Calculated properties

Formula; Case; Method; Remark; Result
clean m-HfO2(-111); F atom (bonded to C, and to Hf of the surface) of intact adsorbed hexafluorobutadiene, at a coverage of 0.76/nm²; r²SCAN ΔSCF on r²SCAN+rVV10 geometries; "not checked against measurements; at best metastable, as a reacted form is lower"; "core-level F 1s binding-energy shift (relative to F bonded to C in gaseous C4F6, 1.31 Å from its heavy neighbour) -3.10 eV; initial-state part of the F 1s shift (relative to F bonded to C in gaseous C4F6, 1.31 Å from its heavy neighbour) -1.17 eV; final-state (screening) part of the F 1s shift (relative to F bonded to C in gaseous C4F6, 1.31 Å from its heavy neighbour) -1.93 eV"
bare β-Ga2O3(010); "F atom (in F3Si; bonded to Si; one of 2 alike) of reacted SiF4 (split into F3Si (on Ga and O) and F (on Ga)), coverage 0.73 per nm²"; PBEsol ΔSCF on r²SCAN+rVV10 geometries; "not checked against measurements; the surface is metastable, as it has a lower form; other products may be lower"; core-level F 1s binding-energy shift (relative to F bonded to Si in gaseous SiF4) -1.28 eV